First-principles data

optB88-vdW run on SrCuO2, (100) film, about 9 Å thick finished: density of states N(E) averaged over approximately EF ± 0.2 eV = 0.192 states/eV per atom
r²SCAN run on TiVRuSn(1 1 0) surface (F-43m), thickness t = 11.1 Å finished: density of states N(E) averaged over approximately EF ± 0.2 eV = 0.360 states/eV per atom, DOS spin polarization near EF = 80.15 %, largest atomic spin magnetic moment = 2.625 μ_B
HISS run on ScAu2Si (Cmcm), (110) surface, 11.1 Å film finished: density of states N(E) averaged over approximately EF ± 0.2 eV = 0.335 states/eV per atom
r²SCAN run on tellurium(0 0 1) surface (Pm-3m), thickness t = 9.5 Å (remark: doubtful) finished: density of states N(E) averaged over approximately EF ± 0.2 eV = 0.663 states/eV per atom
AM05 run on Sc2AuGa3 (P3m1), (11-20) surface, 10.8 Å film finished: density of states N(E) averaged over approximately EF ± 0.2 eV = 0.581 states/eV per atom
GGA-PBEsol run on Ta6WMo5 (Immm), (001) surface, 6.8 Å film finished: density of states N(E) averaged over approximately EF ± 0.2 eV = 1.079 states/eV per atom
HSE run on Y2Pt4InAl(10-10) surface (P-3m1), thickness t = 11.5 Å finished: density of states N(E) averaged over approximately EF ± 0.2 eV = 0.409 states/eV per atom
HSEsol run on barium iridate (P63mc) finished: density of states N(E) averaged over approximately EF ± 0.2 eV = 0.365 states/eV per atom
GGA-PBEsol run on Rh2PtIn (I4/mmm) finished: density of states N(E) averaged over approximately EF ± 0.2 eV = 1.301 states/eV per atom, average electron speed at the Fermi level = 2.156 10⁵ m/s, shear modulus (VRH average) = 82.13 GPa, Hill-averaged Young's modulus = 219.5 GPa, C11 = 304.0 GPa, C12 = 174.5 GPa
HSE03 run on Zr4CSb2As, slab cut parallel to the (11-20) plane, ca. 7 Å thick, outermost antimony exchanged for tin finished: density of states N(E) averaged over approximately EF ± 0.2 eV = 0.706 states/eV per atom
r2SCAN+SOC run on SrMg2AuGa (I4mm), (100) surface, 8.9 Å film finished: density of states N(E) averaged over approximately EF ± 0.2 eV = 0.678 states/eV per atom
GGA-PBEsol run on MgLaPdSi2(1 0 0) surface (I-4m2), thickness t = 6.3 Å finished: density of states N(E) averaged over approximately EF ± 0.2 eV = 0.702 states/eV per atom